Computed values

With r²SCAN, we obtain for Ba1 O8 P2 Si1 (space group C2/m) ((001) biaxial strain, ε∥ = -2.4%, ε⊥ = 0) an average electron effective mass of 0.55 m_e.
Calculations on Ag1 Al2 Cu1 O4 (space group P-6m2) with WC yield an average electron effective mass of 0.72 m_e.
Calculations on α-HgS (under 2 GPa) with PBEsol+D3(BJ) yield an average electron effective mass of 0.68 m_e. Experiment gives HgS (zinc blende, F-43m) at ambient pressure an electron mass of 0.05 m_e.
With r²SCAN, we obtain for C1 Se2 (space group P4_2/mnm) (under 0.5 GPa) (remark: doubtful) an average electron effective mass of 0.89 m_e.
With r2SCAN+D3(BJ)-ATM, we obtain for C8H20Cl4Se2Sn (space group P2_1/c) (under 2 GPa) an average electron effective mass of 1.95 m_e.
Calculations on MgCdO2 (space group P4/nmm) with PBEsol+SOC yield an average electron effective mass of 0.22 m_e.
With optB88-vdW, we obtain for C1 O1 Te1 (space group R3m) (under 0.5 GPa) an average electron effective mass of 0.94 m_e.
Calculations on Mo3 S4 Se2 (space group Cm) (-1.5% biaxial strain parallel to (001)) with r2SCAN+D3(BJ) (remark: doubtful) yield an average electron effective mass of 0.63 m_e.
Calculations on Ba2 Bi2 O5 (space group P2_1/c) (under 4.5 GPa) with r²SCAN yield an average electron effective mass of 0.55 m_e.
With r²SCAN, we obtain for Ag1 Au1 O2 Sn1 (space group C2/c) an average electron effective mass of 0.45 m_e.
Calculations on Na2 P1 Se4 Tl1 (space group I-42m) with r²SCAN yield an average electron effective mass of 2.36 m_e.
With optB88-vdW, we obtain for Al1 As1 S1 Si1 (space group P3m1) ((0001) biaxial strain, ε∥ = +1%, ε⊥ = 0) an average electron effective mass of 0.58 m_e.
With r²SCAN, we obtain for LuF3 (space group Pmmn) (on the lattice of LaF3) (remark: doubtful: it relaxed to a cell whose proportions differ from the given one's by over 8%) an average electron effective mass of 0.50 m_e.
With LDA, we obtain for Cl2 Hg1 (space group Cmc2_1) (cell parameters taken from HgBr2) an average electron effective mass of 0.62 m_e.
Calculations on C34H20F4O2 (space group P-1) (under 6 GPa) with HISS (remark: doubtful) yield an average electron effective mass of 2.12 m_e.
Calculations on H5 Na1 Rb4 (space group R-3m) with PBEsol (remark: doubtful) yield an average electron effective mass of 0.48 m_e.
With PBEsol, we obtain for Ge4 Si1 (space group R-3m) (under 1.5 GPa) (remark: doubtful: the gap is so narrow that the bands may be inverted) an average electron effective mass of 0.04 m_e.
With r²SCAN, we obtain for SbAl3N4 (space group Cm) an average electron effective mass of 0.58 m_e.
Calculations on Hg1 Mg4 S5 (space group I-4) (under uniaxial strain of +4.5% in the [110] direction, other dimensions fixed) with HSE06 yield an average electron effective mass of 0.28 m_e.
Calculations on Mo1 Nb2 O8 (space group Cmm2) (+1% biaxial strain parallel to (001)) with MGGAC yield an average electron effective mass of 2.43 m_e.
With r²SCAN, we obtain for Br6 Cs1 Pb2 Rb1 (space group P4/mmm) an average electron effective mass of 0.22 m_e.
Calculations on Mg3Pb3Se2Te4 (space group P3m1) with TASK (remark: doubtful) yield an average electron effective mass of 0.69 m_e.
With HISS, we obtain for C13H16Ru (space group P2_12_12_1) (under 4 GPa) an average electron effective mass of 3.20 m_e.
With LDA, we obtain for GeC (space group P3m1) (at 6 GPa) an average electron effective mass of 0.48 m_e.